DFT results

Q: What does hybrid DFT (HSE06) give for Ge₅Si₂C (space group P3m1, trigonal) (+1.5% uniaxial deformation along [11-20], cell otherwise fixed)?
A: The DOS within ~0.2 eV of E_F is 0.047 states/eV per atom, the strain energy is 2.226 meV per atom and the stress along the uniaxial loading direction (positive for tension) is 2.435 GPa.